Task: estimate the r2SCAN shifted to the HSE06 gap result for Ag₆Mo₁₀O₃₃ (space group No. 2).
Answer: n(589 nm) at 52° from the a axis 2.35, RI at 589 nm (vibration direction 37° from b) 2.38 and index of refraction at 589 nm almost perpendicular to the ab-plane 2.51

When Y2O3 (Ia-3) is measured, the refractive index is 1.92 (at 589 nm).
Q: What does r2SCAN shifted to the HSE06 gap give for yttrium oxide (space group No. 11)?
A: The refractive index n for 589 nm light polarised at 3° to the c axis is 1.94, the index of refraction at 589 nm approximately perpendicular to the bc-plane is 1.97 and the refractive index at 589 nm for light polarized along b is 1.98.

Q: What does r2SCAN shifted to the HSE06 gap give for YAg₂BiSe₄ (space group No. 10)?
A: The a-axis refractive index at 589 nm is 4.19, the refractive index at 589 nm for light polarized along b is 4.57 and the refractive index at 589 nm normal to the ab plane is 4.70.

Q: What does r2SCAN shifted to the HSE06 gap give for SrMnN₂ (space group No. 64)?
A: The a-axis refractive index at 589 nm is 2.63, the refractive index at 589 nm for light polarized along b is 2.96 and the refractive index at 589 nm for light polarized along c is 4.24.

Q: What does r2SCAN shifted to the HSE06 gap give for Y(SeO₃)F (space group No. 11)?
A: The index of refraction at 589 nm approximately perpendicular to the bc-plane is 1.61, the refractive index at 589 nm for light polarized along b is 1.74 and the refractive index n for 589 nm light polarised at 7° to the c axis is 1.80.

Task: estimate the r2SCAN+U shifted to the HSE06 gap result for Tl₂WF₆ (space group No. 14).
Answer: refractive index at 589 nm for light polarized along b 1.78, refractive index n for 589 nm light polarised at 20° to the c axis 1.79 and n(589 nm) at 48° from the a axis 1.82

Q: What does r2SCAN shifted to the HSE06 gap give for SnW₂O₈ (space group No. 13)?
A: The refractive index at 589 nm for light polarized along b is 2.16, the index of refraction at 589 nm almost perpendicular to the ab-plane is 2.22 and the n(589 nm) at 3° from the a axis is 2.22.

Q: What does r2SCAN shifted to the HSE06 gap give for Ba3IrO6 (space group P4/mnc)?
A: The RI at 589 nm (polarization ⊥ c) is 2.61 and the refractive index at 589 nm for light polarized along c is 2.50.

Task: estimate the r2SCAN shifted to the HSE06 gap result for Cs₃RbAg₂F₉ (space group No. 164).
Answer: RI at 589 nm (polarization ⊥ c) 1.41 and refractive index at 589 nm for light polarized along c 3.64

Q: What does r2SCAN shifted to the HSE06 gap give for ScMnAsO (space group No. 129)?
A: The RI at 589 nm (polarization ⊥ c) is 4.29 and the refractive index at 589 nm for light polarized along c is 4.19.

Task: estimate the r2SCAN shifted to the HSE06 gap result for Ba2CePuO6 (space group P21/c).
Answer: refractive index at 589 nm for light polarized along b 2.11, index of refraction at 589 nm approximately perpendicular to the bc-plane 2.13 and refractive index n for 589 nm light polarised at 4° to the c axis 2.16

Task: estimate the r2SCAN+U shifted to the HSE06 gap result for LiSrLa₃MnO₈ (space group No. 38).
Answer: a-axis refractive index at 589 nm 2.15, refractive index at 589 nm for light polarized along b 2.15 and refractive index at 589 nm for light polarized along c 2.23

Task: estimate the r2SCAN shifted to the HSE06 gap result for KNaCmTaO₅ (space group No. 129).
Answer: RI at 589 nm (polarization ⊥ c) 1.89 and refractive index at 589 nm for light polarized along c 1.88

Task: estimate the r2SCAN+rVV10 shifted to the HSE06 gap result for SeI3 (space group C2/m).
Answer: n(589 nm) at 49° from the a axis 2.51, refractive index n for 589 nm light polarised at 40° to the c axis 4.05 and refractive index at 589 nm for light polarized along b 5.97

Task: estimate the r2SCAN+U+rVV10 shifted to the HSE06 gap result for VNICl₃ (space group No. 2).
Answer: n(589 nm) at 17° from the a axis 2.13, refractive index n for 589 nm light polarised at 43° to the c axis 2.22 and RI at 589 nm (vibration direction 11° from b) 2.98

Task: estimate the r2SCAN shifted to the HSE06 gap result for CeTaO₄Br (space group No. 12).
Answer: refractive index at 589 nm for light polarized along b 2.21, refractive index n for 589 nm light polarised at 45° to the c axis 2.35 and n(589 nm) at 25° from the a axis 3.21

Q: What does r2SCAN+U shifted to the HSE06 gap give for Rb5Fe3O6 (space group I-42d)?
A: The RI at 589 nm (polarization ⊥ c) is 1.87 and the refractive index at 589 nm for light polarized along c is 1.89.

Task: estimate the r2SCAN+rVV10 shifted to the HSE06 gap result for CsK2MoS4 (space group Fmm2).
Answer: a-axis refractive index at 589 nm 2.26, refractive index at 589 nm for light polarized along b 2.32 and refractive index at 589 nm for light polarized along c 2.39

Task: estimate the r2SCAN shifted to the HSE06 gap result for tetragonal Nd₂MoO₆ (space group No. 142).
Answer: RI at 589 nm (polarization ⊥ c) 2.13 and refractive index at 589 nm for light polarized along c 2.21

Q: What does r2SCAN shifted to the HSE06 gap give for Ba₂IrF₈ (space group No. 12)?
A: The RI at 589 nm (vibration direction 10° from b) is 1.54, the refractive index n for 589 nm light polarised at 35° to the c axis is 1.56 and the n(589 nm) at 18° from the a axis is 1.61.

Task: estimate the r2SCAN+rVV10 shifted to the HSE06 gap result for RbKCaCl₄ (space group No. 107).
Answer: RI at 589 nm (polarization ⊥ c) 1.59 and refractive index at 589 nm for light polarized along c 1.60

In experiments on CdI2 (phase not stated), the refractive index is 2.7 (at 600 nm).
Task: estimate the r2SCAN shifted to the HSE06 gap with spin–orbit coupling result for 6H-cadmium iodide (space group No. 156).
Answer: RI at 589 nm (polarization ⊥ c) 2.36 and refractive index at 589 nm for light polarized along c 2.33

Task: estimate the r2SCAN+U+rVV10 shifted to the HSE06 gap result for MnInBrCl₂ (space group No. 11).
Answer: n(589 nm) at 20° from the a axis 2.06, refractive index n for 589 nm light polarised at 38° to the c axis 2.08 and refractive index at 589 nm for light polarized along b 2.15

Q: What does r2SCAN+rVV10 shifted to the HSE06 gap give for RbLiSnCl4 (space group P21/m)?
A: The refractive index at 589 nm for light polarized along b is 1.85, the n(589 nm) at 12° from the a axis is 1.88 and the refractive index n for 589 nm light polarised at 33° to the c axis is 1.90.

Q: What does r2SCAN+rVV10 shifted to the HSE06 gap give for Cd₃GeCl₈ (space group No. 166)?
A: The RI at 589 nm (polarization ⊥ c) is 2.01 and the refractive index at 589 nm for light polarized along c is 1.95.

Task: estimate the r2SCAN shifted to the HSE06 gap result for KHgP₃O₉ (space group No. 19).
Answer: a-axis refractive index at 589 nm 1.66, refractive index at 589 nm for light polarized along b 1.64 and refractive index at 589 nm for light polarized along c 1.65

Q: What does r2SCAN shifted to the HSE06 gap give for SrSnF6 (space group P312)?
A: The RI at 589 nm (polarization ⊥ c) is 1.40 and the refractive index at 589 nm for light polarized along c is 1.41.

Task: estimate the r2SCAN+rVV10 shifted to the HSE06 gap result for KLuGeS₄ (space group No. 4).
Answer: index of refraction at 589 nm almost perpendicular to the ab-plane 2.23, refractive index at 589 nm for light polarized along b 2.31 and n(589 nm) at 3° from the a axis 2.37

Task: estimate the r2SCAN+U+rVV10 shifted to the HSE06 gap result for dichromium pentoxide (space group No. 59).
Answer: a-axis refractive index at 589 nm 2.36, refractive index at 589 nm for light polarized along b 2.45 and refractive index at 589 nm for light polarized along c 2.39

Task: estimate the r2SCAN shifted to the HSE06 gap result for Cs2NaNbOF5 (space group I4mm).
Answer: RI at 589 nm (polarization ⊥ c) 1.57 and refractive index at 589 nm for light polarized along c 1.67

When CaCl2 (Pnnm) is measured, the refractive index is 1.52 (at 589 nm, 298 K). When CaCl2 (hydrophilite, Pnnm) is measured, the refractive index is 1.605 (at 589 nm).
Q: What does r2SCAN+rVV10 shifted to the HSE06 gap give for calcium chloride (space group No. 60)?
A: The a-axis refractive index at 589 nm is 1.68, the refractive index at 589 nm for light polarized along b is 1.69 and the refractive index at 589 nm for light polarized along c is 1.70.

Task: estimate the r2SCAN shifted to the HSE06 gap result for Sr₂OsO₅(OH) (space group No. 1).
Answer: refractive index n for 589 nm light polarised at 50° to the c axis 2.21, RI at 589 nm (vibration direction 8° from b) 2.30 and n(589 nm) at 37° from the a axis 2.35